Formula, Symmetry, Case, Theory, Computed energy gap [eV]
Ca2In2S5, -, "sheet, two layers, parallel, S over a deeper S", rVV10, 0.5
BaAg₂, P6/mmm, -, PBEsol+D3(BJ), 0.0
V₆MoFe, Pm3̄, -, v2-sregTM, 0.0
GdInO₃, P3̄m1, 2 + 2 superlattice, DFT-PBEsol, 1.3
ScAlTe₂, P3̄m1, 4 + 4 superlattice, WC, 0.0
BaCuBi, P6₃/mmc, -, rev-vdW-DF2, 0.0
Sc₂HfTl, P4/mmm, -, DFT-HSE06, 0.0
ordered Zr₀.₅Ti₀.₅Te₂, P2/m, -, HSE06+D3(BJ), 0.0
TiNbMoCu, Pmmm, 2 + 2 superlattice, DFT-r2SCAN, 0.0
AuInGeS₄, I4̄, -, DFT-r2SCAN, 1.4
Te₂As₂S, -, "two-dimensional crystal, two layers, turned 180°, Te over S", HSE06+D3, 1.2
Cs2AuCuTeSe, C2/m, 2 + 2 superlattice, DFT (LDA), 1.6